Calculations on a Ga atom (bonded to 4 O; 3.67 Å from the defect) at interstitial H (charge +1; as a hydroxyl; nearest metals In at 2.5 Å, In at 2.7 Å, In at 2.7 Å, Zn at 2.7 Å and Ga at 2.7 Å) in a-InGaZnO₄ model prepared by cooling at 3 K/ps with r2SCAN (remark: not checked against measurements; a learned potential made the glass; without the cell's charged background, about 0.2 eV higher per unit of positive charge; with the core hole its sign may differ) yield a Ga 1s binding energy shift without final-state effects, relative to the Ga average in the defect-free film of 0.34 eV and a Ga 1s binding energy shift without final-state effects, relative to the same atom in the absence of the defect of 0.05 eV.